Q: What does r²SCAN give for brownmillerite Ca2MnAlO5?
A: The theoretical density is 3.75 g/cm³, the formation energy ΔEcp relative to the most competing phases is -2 meV atom⁻¹, the atomization energy per atom is 5.78 eV atom⁻¹ and the electronic density of states at the Fermi level N(EF) is 0.07 per eV per atom.

Task: estimate the r²SCAN result for Cr2TeS2 [#2].
Answer: theoretical density 4.83 g/cm³, formation energy ΔEcp relative to the most competing phases 59 meV atom⁻¹, atomization energy per atom 3.82 eV atom⁻¹ and electronic density of states at the Fermi level N(EF) 0.09 per eV per atom

Task: estimate the r²SCAN result for BaB2C2 [P4/mbm].
Answer: theoretical density 4.57 g/cm³, atomization energy per atom 6.23 eV atom⁻¹ and electronic density of states at the Fermi level N(EF) 0.043 per eV per atom

Q: What does r²SCAN give for TlW2O6 [#46]?
A: The theoretical density is 8.08 g/cm³, the atomization energy per atom is 5.97 eV atom⁻¹ and the electronic density of states at the Fermi level N(EF) is 0.262 per eV per atom.

Q: What does r2SCAN+rVV10 give for Ti2IBr3 [#31]?
A: The theoretical density is 4.55 g/cm³, the formation energy ΔEcp relative to the most competing phases is 16 meV atom⁻¹ and the atomization energy per atom is 3.86 eV atom⁻¹.

Task: estimate the r2SCAN+U result for Yb2VO4 [P42/ncm].
Answer: theoretical density 8.93 g/cm³, formation energy ΔEcp relative to the most competing phases 13 meV atom⁻¹ and electronic density of states at the Fermi level N(EF) 1.27 per eV per atom

Task: estimate the r²SCAN result for ScCrC2 [Pmmn].
Answer: theoretical density 4.87 g/cm³, formation energy ΔEcp relative to the most competing phases 18 meV atom⁻¹, atomization energy per atom 6.05 eV atom⁻¹ and electronic density of states at the Fermi level N(EF) 0.18 per eV per atom

Task: estimate the r²SCAN result for LiCrH2 [#123].
Answer: theoretical density 2.64 g/cm³, atomization energy per atom 2.46 eV atom⁻¹ and electronic density of states at the Fermi level N(EF) 0.32 per eV per atom